DFT results

| Crystal | Case | Theory | Remark | Result |
|---|---|---|---|---|
| Ga₂O₃ (amorphous) | Ga atom (neighbours O at 1.83, 1.92 and 1.96 Å; H at 1.51 Å; nearest metal Ga at 2.85 Å; 1.51 Å from the defect) at interstitial H (charge -1; as H on metal; nearest metals Ga at 1.5 Å, Ga at 2.4 Å, Ga at 3.1 Å, Ga at 3.2 Å and Ga at 3.3 Å) | LAK ΔSCF on r²SCAN geometries | not checked against measurements; a learned potential made the glass; usually not the lowest form at this charge; without the cell's charged background, about 0.2 eV higher per unit of positive charge | gallium 2p core-level binding energy minus its mean value in the film without defects -0.56 eV |
| non-crystalline In–Ga–Zn oxide with [In]:[Ga]:[Zn] = 1:2:1 | Ga atom (neighbours O at 1.81, 1.87, 1.87 and 1.93 Å; nearest metal Zn at 2.99 Å), defect-free, melt-quenched sample 7 | HSE06 ΔSCF on r²SCAN geometries | not checked against measurements; a learned potential made the glass | gallium 2p core-level binding energy minus its mean value in the film without defects 0.25 eV |
| non-crystalline In–Ga–Zn oxide with [In]:[Ga]:[Zn] = 2:3:1 | Ga atom (neighbours O at 1.88, 1.91, 1.98 and 2.06 Å; H at 1.70 Å; nearest metal Ga at 3.25 Å; 1.7 Å from the defect) at interstitial H (charge -1; as H on metal; nearest metals Ga at 1.7 Å, In at 2.2 Å, Ga at 2.8 Å, Zn at 2.9 Å and In at 3.0 Å) | HSE06 ΔSCF on r²SCAN geometries | not checked against measurements; a learned potential made the glass; usually not the lowest form at this charge; includes a lasting rearrangement of the glass; without the cell's charged background, about 0.2 eV higher per unit of positive charge | gallium 2p core-level binding energy minus its mean value in the film without defects -0.17 eV |
| amorphous Ga-Zn oxide (Ga:Zn = 1:1) | nearest metal to an H on metal at an O vacancy holding two H (charge 0) | LAK ΔSCF on r²SCAN geometries | not checked against measurements; a learned potential made the glass; some sites include a lasting rearrangement of the glass | Ga 2p ⟨ΔE_b⟩ over 9 Ga sites (zero at the mean Ga binding energy of the film without defects) 0.00 eV; lowest Ga 2p binding energy shift among 9 Ga sites with respect to the Ga average in the defect-free film -0.57 eV; Ga 2p chemical shift with respect to the average Ga 2p binding energy in the defect-free film, highest of 9 sites where that atom is gallium 0.41 eV; 1σ spread of the Ga 2p core-level binding-energy shift over 9 sites where that atom is Ga 0.35 eV; ΔBE(Ga 2p) vs. the defect-free film's Ga mean, avg. of the 6 sites bonded to 3 O + 1 H -0.13 eV; ΔBE(Ga 2p) vs. the defect-free film's Ga mean, avg. of the 3 sites bonded to 4 O + 1 H 0.27 eV |